Simulation summary

Within DFT (r2SCAN), NiPtZn$_2$ (Pmmn, No. 59) is found to have a minimum platinum–zinc bond distance d$_{min}$ of 2.57 angstrom and a minimum nickel–zinc bond distance d$_{min}$ of 2.58 angstrom.
Zr5Ru6Ga (Immm) was studied in DFT (r2SCAN), where its minimum zirconium–ruthenium bond distance d$_{min}$ equals 2.70 angstrom and its minimum ruthenium–gallium bond distance d$_{min}$ equals 2.79 angstrom.
Within DFT (r2SCAN), SrCu$_8$P$_4$ (I4/m, No. 87) is found to have a minimum copper–phosphorus bond distance d$_{min}$ of 2.24 angstrom and a minimum strontium–phosphorus bond distance d$_{min}$ of 3.34 angstrom.
Fr$_3$AuSn$_4$ (Pmmn, No. 59) was studied in DFT (r2SCAN), where its minimum gold–tin bond distance d$_{min}$ equals 2.81 angstrom and its minimum francium–gold bond distance d$_{min}$ equals 3.83 angstrom.
LaMgCoGa$_2$ (P4/mmm, No. 123) was studied in DFT (r2SCAN), where its minimum cobalt–gallium bond distance d$_{min}$ equals 2.30 angstrom, its minimum magnesium–cobalt bond distance d$_{min}$ equals 2.36 angstrom and its minimum lanthanum–magnesium bond distance d$_{min}$ equals 3.26 angstrom.
Within r2SCAN+rVV10, FrCdSbTe$_3$ (P2$_1$/m, No. 11) is found to have a minimum cadmium–tellurium bond distance d$_{min}$ of 2.83 angstrom, a minimum antimony–tellurium bond distance d$_{min}$ of 2.85 angstrom and a minimum francium–tellurium bond distance d$_{min}$ of 3.89 angstrom.
VPd$_{12}$Sn$_3$ (P4/mmm, No. 123) was studied in DFT (r2SCAN), where its Pd–Pd nearest-neighbor distance equals 2.73 angstrom, its minimum vanadium–palladium bond distance d$_{min}$ equals 2.73 angstrom and its minimum palladium–tin bond distance d$_{min}$ equals 2.81 angstrom.
Within DFT (r2SCAN), TiZn2Al (P4/mmm) is found to have a minimum titanium–aluminum bond distance d$_{min}$ of 2.74 angstrom and a Zn–Zn nearest-neighbor distance of 2.74 angstrom.